Within DFT-PBEsol, CaHN (space group Pnma) (remark: without LO-TO splitting) is found to have a highest-frequency Γ mode without LO–TO splitting of 3231 cm^-1. TiSiO4 (space group I-4) (+1% biaxial strain in the (001) plane) was studied in SevenNet-0 (machine-learned potential), where its strain energy equals 1.050 meV per atom and its direction-averaged in-plane stress σ_ip (positive for tension) equals 0.806 GPa. tetragonal TiTaSb (space group I4/mmm) was studied in DFT-r2SCAN (remark: without LO-TO splitting), where its highest-frequency Γ mode without LO–TO splitting equals 246 cm^-1. In2AlGaS4 (space group I-42m) (on the lattice of In2AlGaSe4) was studied in DFT (LDA), where its mean density of states in a window of roughly ±0.2 eV centred on E_F equals 0.138 states/eV per atom. tetragonal NbNi₆Cd (space group P4/mmm) was studied in PET-OMat-S (machine-learned potential) (remark: without LO-TO splitting), where its highest-frequency Γ mode without LO–TO splitting equals 260 cm^-1. Within DFT (LDA), tetragonal NaInGa₂S₄ (space group I4/m) (remark: doubtful: it includes the strain energy of another functional's geometry) is found to have an energy relative to the composition-weighted average of InGaS₂ and NaGaS₂ in their I4/mcm forms of 89.06 meV per atom. Within SevenNet-0 (machine-learned potential), monoclinic BaSrCdSb₂ (space group Cm) (remark: doubtful: it relaxed to a cell whose proportions differ from the given one's by over 8%) is found to have a formation energy of -0.9 eV/atom. Within DFT-HSE06, NaInS2 (space group I-42d) is found to have a formation energy of -1.0 eV/atom. Within PET-OMat-S (machine-learned potential), ZrAgGa5 (space group P4/mmm) is found to have a volume of 19 Å3/atom. tetragonal Al₅P₂AsN₂ (space group I4̄m2) was studied in DFT (LDA), where its average electron effective mass equals 0.34 m₀. Within WC, cubic Y₂CuGa (space group Fm3̄m) is found to have a mean density of states in a window of roughly ±0.2 eV centred on E_F of 0.791 states/eV per atom and a Fermi-surface average of v_F of 2.396 10⁵ m/s. Within WC, tetragonal CrMoNi₈ (space group P4/m) is found to have a theoretical E_gap of 0.0 eV.